Calculated properties

[PBEsol+DMFT] FeOsSrSe₆ (#162) (remark: not the ground state): m*/m_band = 1.917
[PBEsol+DMFT] WNbB₂ (#38) (remark: doubtful: differences from other cells or methods may come from unequal k-meshes, smearings or other settings): m*/m_band = 1.032